Within r2SCAN+rVV10, C16H17CuNO4S [P-1] is found to have a net spin moment of 0.00 μB/atom.
the yttrium copper oxide Y2Cu2O5 [Pna21] was studied in r²SCAN, where its net spin moment equals 0.00 μB/atom.
normal spinel manganese gallate was studied in r2SCAN+U, where its net spin moment equals 0.00 μB/atom.
Within r2SCAN+U, the strontium nickel scandium oxide Sr3NiScO6 [C2/c] is found to have a net spin moment of 0.09 μB/atom.
Within r2SCAN+U, bismuth ferrite (BiFeO3) [P4mm] is found to have a net spin moment of 0.00 μB/atom. In the lab, BiFeO3 (perovskite) shows a saturation moment per atom of 0.01 μB (in a saturating field, 5 K, weak ferromagnetism of canted antiferromagnet, epitaxial film, SQUID magnetometry).
Ba3LaRu2O9 [P63/mmc] was studied in r²SCAN, where its net spin moment equals 0.00 μB/atom.
Within r2SCAN+U+rVV10, the lithium manganese iodide LiMnI4 [P2/m] is found to have a net spin moment of 0.67 μB/atom.
CsOsP [P4/nmm] was studied in r2SCAN+rVV10, where its net spin moment equals 0.05 μB/atom.
Within r²SCAN, the Ca-Ni compound CaNi3 [R-3m] is found to have a net spin moment of 0.26 μB/atom.
Ti5NbO12 [C2/m] was studied in r2SCAN+U, where its net spin moment equals 0.06 μB/atom.
Within r2SCAN+U, Ba1 Mn1 O7 P2 [P-1] is found to have a net spin moment of 0.00 μB/atom.
the titanium telluride Ti5Te [Cmmm] was studied in r²SCAN, where its net spin moment equals 0.00 μB/atom.